Computed values

PBEsol on r2SCAN+rVV10 geometries predicts that zinc-doped anatase TiO2 (16 f.u. cell, 1 Ti → Zn, 1 additional Zn inserted interstitially) (Pmm2 symmetry, lowest in energy of the configurations tested, relaxed at zero stress, axes as in ideal anatase (a ≤ b)) (remark: not checked against measurements; functionals give different space groups) has a mean Born effective charge Z*_aa of Zn of 2.34 e, a mean Born charge of zinc in the b direction of 2.34 e, an average Born effective charge of Zn along the c axis of 2.36 e, a mean Born effective charge Z*_aa of Ti of 6.48 e, a mean Born charge of titanium in the b direction of 6.28 e and an average Born effective charge of Ti along the c axis of 5.61 e.